Computed values

Compound	Case	Functional	Remark	Quadrupole coupling C_Q of ¹⁷O [MHz]	Field-gradient asymmetry η
a-InGaZnO4	O atom (neighbours Ga at 1.85 Å (which has 4 O), Zn at 2.10 Å (4 O), Zn at 2.14 Å (5 O), In at 2.22 Å (4 O); 2.32 Å from the defect) at an O vacancy (charge 0; the missing O was bonded to 2 In, 1 Ga and 1 Zn; nearest metals In at 2.0 Å, In at 2.1 Å, Ga at 2.4 Å, Zn at 2.4 Å and In at 3.2 Å)	DFT-r2SCAN	such values missed their lab check; a learned potential made the glass	-2.99	0.43